A C atom (in C7H9; bonded to H and 2 C, and to Ir of the surface; C-C 1.44 to 1.48 Å, C-surface Ir 2.19 Å; one of 3 alike) of the adsorbed product of the step Ru(EtCp)2 → Ru(EtCp)* + EtCp* on bare Ir(111) (coverage 0.98 per nm²) was studied in RPBE ΔSCF on r²SCAN+rVV10 geometries (remark: not checked against measurements; the product may have lower forms), where its core-level C 1s binding-energy shift (relative to C bonded to H, 2 C and Ru in gaseous Ru(EtCp)2, the lower in binding energy of 2 such, after adding the adsorbate-free surface's work function) equals -0.11 eV.
Within r²SCAN+rVV10, the etch step (*Si)2SiF2 + Cl2(g) → (*Si)SiClF2 + *SiCl (Cl2 breaking the Si-Si back bond; once the site has reacted with 1 F2) on Si(100)-(2×1), with one F on each dimer atom (1.18 nm² cell) is found to have a change in zero-point energy from the adsorbed reactant to the transition state of -0.01 eV, a ZPE correction to the transition-state energy relative to the separated reactants of 0.00 eV and a vibrational zero-point correction to ΔE$_{ads}$ of the unreacted molecule of 0.01 eV.
TiAl (P4/mmm) (L10 structure, in biaxial tension in (110), equal strains in the plane, free along its normal) was studied in r2SCAN (remark: past the first instability in r2SCAN), where its effective elastic constant of the slowest sound wave at a biaxial strain of 6% equals 20.5 GPa, its effective elastic constant of the slowest sound wave at a biaxial strain of 8% equals 12.6 GPa, its effective elastic constant of the slowest sound wave at a biaxial strain of 12% equals 3.5 GPa and its effective elastic constant of the slowest sound wave at a biaxial strain of 18% equals 1.2 GPa.
A substitutional Sb impurity at the Zn site in cubic TeZn (F$\bar{4}$3m, no. 216) (charge-state-specific ground-state geometry) was studied in DD-r²SCAN (remark: not checked against measurements), where its lowest principal value of the force dipole tensor at defect charge q = 0 (positive when it dilates the crystal) equals 5.2 eV, its second-largest principal component of the elastic dipole tensor for charge state 0 (positive if the defect expands the lattice) equals 8.8 eV and its maximum eigenvalue of the elastic dipole tensor P$_{ij}$ for q = 0 (positive = expansive) equals 8.8 eV.
Within HSE06, Cr on La's site in hexagonal La2O3 (P-3m1) (net spin 4 μB at charge -1 and 5 μB at charge -2, in a metastable form at charge -1) (remark: one charge is never the lowest (negative U); the spin is unsure; the host also self-traps holes; such values missed their lab check) is found to have a photoluminescence linewidth at 0 K for recombination of a valence-band hole with the defect in charge state -2 of 0.50 eV.
Within DD-RSH-CAM, a substitutional Cr impurity at the Y site in YAG (Al$_5$O$_{12}$Y$_3$) (Ia$\bar{3}$d, no. 230) (remark: this method missed its lab check on levels) is found to have a photoluminescence linewidth at 300 K for recombination of a valence-band hole with the defect in charge state -1 of 0.84 eV.
the reaction Hf(CH3O)(MeCp)2(CH3)* → Hf(MeCp)2(CH3)* + CH3O* on Si-terminated HfSi(210) (axes b < c < a) was studied in harmonic transition-state theory on RPBE//rev-vdW-DF2 (remark: DFT didn't follow the whole path; the reactant is unbound in this method, so this means little), where its log10 k$_{fwd}$ (s⁻¹) at 200 °C equals 7.9, its log10 k$_{fwd}$ (s⁻¹) at 300 °C equals 8.7 and its log10 k$_{fwd}$ (s⁻¹) at 400 °C equals 9.3.
Within PBE0-D3(BJ) on r²SCAN+rVV10 geometries, the reaction Ge-Se + NH3 → Ge-NH2 + H-Se of one molecule with one Ge-Se bond in a-GeSe$_2$ (breaking one 2.4 Å bond, chosen for its low saddle-point energy, between an attacked Ge with 4 Se ligands and a leaving Se linking 2 Ge at an angle of 79°) (remark: the same calculation in r2SCAN+rVV10 missed its lab check on reaction energies; a learned potential made the glass) is found to have a ΔE$_r$ with respect to the isolated gas molecule and the empty glass host (exothermic if < 0) of 0.20 eV.
A substitutional Rh impurity at the Si site in beta-N$_4$Si$_3$ (P6$_3$/m, no. 176) (charge 0, spin 1/2, about Cs symmetry, nucleus: N with 2 Si at 1.71 to 1.72 Å and 1 Rh at 1.84 Å, 1.84 Å from the atom with the most spin) was studied in r²SCAN on HSE06 geometries (remark: in a test radical the isotropic part was over 25% off the all-electron value), where its ¹⁴N isotropic hyperfine coupling constant equals 16.4 MHz and its nitrogen-14 anisotropic hyperfine parameter (A∥ − a)/2 equals 6.49 MHz.
A substitutional Ba impurity at the Hf site next to a substitutional Ta impurity at the Hf site in m-HfO$_2$ (charge 0, spin 1/2, about C1 symmetry, nucleus: Ta with 7 O at 1.85 to 2.24 Å, part of the defect, 4.68 Å from the atom with the most spin) was studied in HSE06 (remark: transition-metal guests' couplings missed their lab check; this charge is never the stable one; the isotropic part lacks core polarization; in a test radical the isotropic part was over 25% off the all-electron value), where its tantalum-181 axial hyperfine constant (A∥ − a)/2 equals 0.10 MHz.
Within HSE06 on r²SCAN geometries, an H atom (neighbours Ga at 1.68 Å (which has 3 O), Ga at 1.68 Å (3 O); nearest O at 2.68 and 2.70 Å; H at 2.23 Å) at an O vacancy holding two H (charge 0; as two H on metals; the missing O was bonded to 3 Ga; nearest metals Ga at 1.9 Å, Ga at 2.0 Å, Ga at 2.1 Å, Ga at 3.7 Å and Ga at 3.9 Å) in indium gallium oxide (amorphous, 1 In per 5 Ga) (remark: such values missed their lab check, which had only other elements; a learned potential made the glass) is found to have a ²H quadrupole coupling C_Q (eQV_zz/h) of 0.089 MHz and a η$_Q$ of 0.25.
Hf on Al's site in GaAl3P4 (P-43m) (an ordered alloy, with the pure elements as reservoirs) was studied in r²SCAN with HSE06 band edges (remark: not checked against measurements), where its formation energy with the Fermi level at midgap equals 0.69 eV and its most stable charge state with the Fermi level at midgap equals 1 e.
A free-standing 0.92 nm diameter [10-10] nanowire of Al3Ir (P63/mmc) (32 atoms per repeat, as Al24Ir8) was studied in RPBE on rescaled r²SCAN geometries (remark: this method missed its lab check on elements' work functions; partly reconstructed from the ideal cut), where its work function equals 4.18 eV.
Within HSE06, B on Mg's site next to a vacancy of O in MgO (Fm-3m) (charge +2, spin 1/2, about Cs symmetry, nucleus: O with 6 Mg at 2.08 to 2.13 Å, 2.08 Å from the atom with the most spin, mean of 2 alike) is found to have a ¹⁷O A$_{iso}$ of -19.3 MHz, an axial component of the ¹⁷O hyperfine tensor, (A∥ − A$_{iso}$)/2 of -3.36 MHz, a quadrupolar coupling constant χ of oxygen-17 of -0.46 MHz, a quadrupolar asymmetry parameter η$_Q$ of 0.85, an integrated spin magnetization in the atom's Voronoi volume of 0.023 electrons and a s-orbital spin population in the atom's PAW sphere of 0.002 electrons.
Fe on Al's site in CuAu-ordered GaAlAs2 (P-4m2) (an ordered alloy) was studied in DD-RSH-CAM (remark: unreliable, as a larger cell changes the relaxation energy greatly; this method missed its lab check on levels), where its lattice relaxation energy for electron capture by the 0 charge state equals 0.13 eV and its ⟨ħω⟩ (e⁻ capture, initial q = 0) equals 32 meV.
Within LC-ωPBE-D3(BJ)/SMD//B3LYP-D4, the aqueous cleavage of the Ge-Ge bond of GeH2(OH)-GeH3 (a cluster model of germanium) by HF2⁻ with NH4⁺ (3 further explicit waters, etchant at 1 mol/L, its parts already together, direct path with no adduct) (remark: this method missed its lab check; ωB97M-V's barriers for Ge and SiGe are far above those from measured etch rates) is found to have an effective activation Gibbs energy at 25 °C (maximum rise above the lowest preceding minimum, reactants included) of 148.5 kJ/mol and a log10 of the Eyring rate constant per bond (s⁻¹) at 25 °C and 1 M preassociated etchant of -13.2.
A substitutional Ca impurity at the Ga site next to a Ga vacancy defect in β-Ga$_2$O$_3$ (C2/m, no. 12) (on the 4-fold O-coordinated Ga site (mean Ga–O 1.84 Å) and the 6-fold O-coordinated Ga site (mean Ga–O 2.00 Å), magnetic moment 2 μB in the +2 charge state and 1 μB in the +1 state, metastable configuration for charges +2 and +1) was studied in r2SCAN (remark: one charge is never the lowest (negative U); the same atoms are lower as another defect; may be a broken-symmetry spin state; one charge would lose its carrier to a band; the host also self-traps holes; such barriers missed their lab check, and real ones can be far lower), where its classical hole capture barrier at charge +1 from the configuration coordinate diagram equals 0.35 eV.
an extra Rh atom in amorphous Hf2Si2O5N2 (charge 0, mean over cells) was studied in r2SCAN (remark: a learned potential made the glass), where its Bader charge of Rh at the highest-energy point of the migration path equals 0.13 e, its saddle-point net spin moment for migration equals 1 Bohr magnetons, its minimum Rh–neighbour separation at the saddle point of the migration path equals 2.12 Å and its elastic strain energy of the glass network at the migration transition state equals 1.57 eV.
a Si dangling bond back-bonded to two O atoms and one Si atom near the SiO$_2$/Si$_{0.75}$Ge$_{0.25}$(110) interface (Si$_{0.75}$Ge$_{0.25}$ strained to Si) (1.4 Å into the amorphous SiO2 from interface 1, total charge -1, reaction: Si-H → H in one of that atom's back bonds) was studied in r²SCAN + harmonic transition-state theory (remark: one path at one site in one model; the bonds that change differ from those named; an end point may not be fully relaxed; the reactants have a lower arrangement; only H's modes are counted; no tunnelling; the same calculation in HSE06 missed its lab check), where its hydrogen-to-deuterium isotope effect on the forward reaction rate at 125 °C equals 1.9 and its hydrogen-to-deuterium isotope effect on the forward reaction rate at 400 °C equals 1.6.
Within HSE06 on r²SCAN geometries, an O atom (bonded to 4 In; 2.82 Å from the defect) at an O vacancy holding one H (charge -1; as H on metal; the missing O was bonded to 4 In; nearest metals In at 1.7 Å, In at 1.9 Å, In at 2.6 Å, In at 2.6 Å and In at 4.0 Å) in amorphous InGaZnO_x (In/Ga/Zn molar ratio 10/1/1) (remark: such values missed their lab check; a learned potential made the glass; it may ionize in a larger cell; metals trap two of the electrons, and in HSE06 such forms are almost never as stable as charge +1) is found to have a ¹⁷O QCC (C_Q) of 2.81 MHz.
Within r²SCAN+rVV10, GaN:Ca,Hf (16.7 and 16.7 cat%, respectively), layered hexagonal structure with the layers fixed flat (epitaxial constraint: wurtzite-phase (0001), biaxial strain -2%, single quasirandom configuration, Ga$_{32}$Ca$_8$Hf$_8$N$_{48}$) is found to have a volume per cation of 25.15 Å³, an axial ratio of 1.645 and a σ$_∥$ (mean in-plane stress, tensile positive) of -16.7 GPa.
A gain peak (mostly the O-H stretch of hydrogen-bonded OH bonded to two Al; the lower in wavenumber of 2 such) in the infrared difference spectrum (after less before, reacting groups only, field normal to the surface, 20 cm-1 line width) of the step O-SiMe3* + AlMe3 → O-AlMe2* + SiMe4 (earlier: SiMe3(NMe2) binds at O-H and loses NMe2 as HNMe2) on hydroxylated α-Al$_2$O$_3$(0001) (15.3 bridging OH/nm²) (1.4 nm² supercell) was studied in r²SCAN+rVV10 (remark: such values missed their lab check in r2SCAN+rVV10; the product may have lower forms), where its vibrational frequency in the harmonic approximation equals 3610 cm^-1.
the OH⁻-induced splitting of the Hf–O bond in a water-solvated hafnium silicate cluster (HfF$_3$-OSi(OH)$_3$) (3 additional explicit water molecules, 1 M etchant, hydrolysis) was studied in r²SCAN-D4/SMD//B3LYP-D4 (remark: this method missed its lab check; the change with temperature is unreliable; the metal has fewer neighbors than in many solids, so may react far more easily than its film; the metal may hold too few waters; ωB97M-V's barriers on metals are below measured ones; forms with a further bridge, which can be much lower, were left out), where its log10 of the reaction rate per bond in 1/s from the Eyring equation at 80 °C with 1 M etchant equals 6.0.
Within r²SCAN+rVV10, Ce-doped rocksalt ZnO with Ce on 2.08% of cation sites and charge-compensating cation vacancies on 2.08% (zero pressure, one Zn$_{46}$CeO$_{48}$ SQS) is found to have a mean atomic charge of Zn from Bader analysis of 1.33 e, a mean atomic charge of Ce from Bader analysis of 2.28 e and a mean atomic charge of O from Bader analysis of -1.33 e.
An F atom (in F5W; bonded to W) of the adsorbed product of the step O-H* + WF6 → O-WF5* + HF on hydroxylated rutile SnO$_2$(110) with terminal OH groups at 4.7 per nm² and bridging OH groups at 4.7 per nm² (coverage 0.78 × 10¹⁴ cm⁻²) was studied in r²SCAN on r²SCAN+rVV10 geometries (remark: the product may have lower forms), where its atoms-in-molecules (AIM) charge on F in the ground state equals -0.61 e.
Within binary-encounter-Bethe (BEB) theory on G0W0 levels//ωB97X-D3(BJ), gaseous LaH(OEt)2 (name: diethoxohydridolanthanum) (remark: not checked against measurements) is found to have a total electron ionization cross section at 10 eV of 0.608 Å², a total electron ionization cross section at 12 eV of 2.00 Å², a total electron ionization cross section at 15 eV of 4.53 Å², a total electron ionization cross section at 20 eV of 9.34 Å², a total electron ionization cross section at 30 eV of 16.0 Å² and a total electron ionization cross section at 50 eV of 21.5 Å².
A substitutional F impurity at the N site next to a substitutional P impurity at the N site in wurtzite GaN (charge +2, Cs symmetry, local vibrational mode: the highest of 4, in a phonon gap) was studied in r2SCAN (remark: its lab check passed, but had no case like this), where its vibrational frequency in the harmonic approximation equals 518 cm^-1, its harmonic mode frequency ω (72-site supercell, Brillouin zone sampled at one point) equals 514 cm^-1 and its harmonic frequency with ¹⁵N substituted for a nearby ¹⁴N atom equals 514 cm^-1.
Within RPBE + harmonic transition-state theory on rescaled rev-vdW-DF2 geometries and vibrations, O diffusion into the Co/Si-terminated CoSi(100) surface (O_ads → O_sub for the weakest-bound of 8 adatoms per cell (10.3 atoms nm⁻²), minimum-energy sites, subsurface site taken within the first 2.15 Å, coadsorbates staying on the surface) (remark: not checked against measurements; metastable, as a structure with a displaced host atom lies lower; the highest saddle may be that of a move along the surface; the saddle leads to a state with another adatom moved) is found to have a common logarithm of the first-order rate constant (s⁻¹) at 200 °C of -2.2, a common logarithm of the first-order rate constant (s⁻¹) at 300 °C of 0.5 and a common logarithm of the first-order rate constant (s⁻¹) at 400 °C of 2.4.
Ru on Ga's site in GaAlSb2 (P-4m2) (an ordered alloy) was studied in HSE06, where its photoluminescence linewidth at 300 K for recombination of a conduction-band electron with the defect in charge state +1 equals 0.22 eV.
A substitutional Au impurity at the Ga site in CuAu-I ordered As$_2$GaIn (In and Ga in alternate (001) planes (the real alloy is mostly random), charge 0, atom: Ga with 4 As at 2.43 to 2.49 Å, 4.3 Å from the defect) was studied in HSE06 ΔSCF on r²SCAN geometries (remark: such values missed their lab check, which had only other elements; one k-point can split like atoms by about 0.3 eV), where its Ga 2p core-level shift (CLS) referenced to the ideal bulk crystal equals -0.16 eV.
Si$_2$H$_6$* → 2 SiH$_3$* over Si-terminated tetragonal WSi$_2$(112) bearing 18.5 W atoms/nm² (1.24 nm² surface supercell) was studied in optB88-vdW//rev-vdW-DF2 (remark: the same calculation in rev-vdW-DF2 missed its lab check on clean surfaces' barriers; the layer is metastable; only an estimate, as no saddle converged; a reactant or product has no intact minimum), where its apparent activation barrier, referenced to the gas-phase reactant equals -3.87 eV and its coverage-induced shift of the transition-state energy from its clean-surface value, both relative to the gas phase equals -4.06 eV.
The etch step *RuCl + *Cl → RuCl2(g) (the Ru is an adatom, and takes Cl from the terrace) on RuAl(110) with 4.0 Cl per nm² on its terrace (1.00 nm² cell) was studied in rev-vdW-DF2//r²SCAN+rVV10 (remark: not checked against measurements; its electronic state is in doubt; r2SCAN+rVV10's magnetism here may be an artefact; the product is barely a minimum), where its reverse barrier height referenced to the adsorbed products equals 0.08 eV.